crystal, space group, method, result
Cu2NiIn, Pmmn, r2SCAN meta-GGA, atomic volume 13 A^3/atom
MoSiO5, P21, r2SCAN+rVV10, mass per unit volume 3.79 g/cm^3; energy above the lowest-energy combination of other phases 17 meV atom⁻¹; cohesive energy 6.07 eV/atom